{"compound": "O vacancy decorated with 2 H atoms near the amorphous HfO₂/amorphous InGa₃Zn₂O₈ interface", "system": "a-HfO₂ side of interface 1, d = 0.2 Å", "method": "HISS", "remark": "one site in one model; one charge is only metastable; the passivant doesn't stay bonded at the defect; the same calculation in HSE06 missed its lab check", "transition level above valence band of amorphous InGa3Zn2O8 (+4/+2) [eV]": 3.99}
{"compound": "V_O–N complex near the a-Al₂O₃/a-InGa₃Zn₂O₈ interface", "system": "a-InGa₃Zn₂O₈ side of interface 2, d = 0.8 Å", "method": "DFT-HSE06", "remark": "one site in one model; a metastable level; includes a wider rearrangement of the stack; this method missed its lab check", "transition level above valence band of amorphous InGa3Zn2O8 (+2/+1) [eV]": 1.14}